Simulation summary

We ran AM05 on Ag3Mg [P63/mmc] and found that its electronic density of states near the Fermi level (within about 0.2 eV) is 0.264 states/eV per atom.
We ran r2SCAN+SOC on a (110) slab of L21 InAu2Th (film 7.5 angstroms in thickness) (remark: doubtful) and found that its electronic density of states near the Fermi level (within about 0.2 eV) is 0.601 states/eV per atom.
When a (11-20) slab of Sn2Rh4YCa [P-6m2] (film 6.7 angstroms in thickness) is calculated with PBEsol, the electronic density of states near the Fermi level (within about 0.2 eV) is 0.631 states/eV per atom.
We ran r2SCAN on a (110) slab of zircon-type yttrium chromate(V) (film 7.5 angstroms in thickness) and found that its electronic density of states near the Fermi level (within about 0.2 eV) is 0.321 states/eV per atom, its near-EF spin polarization is 100 % and its highest spin moment of any atom is 1.730 μ_B.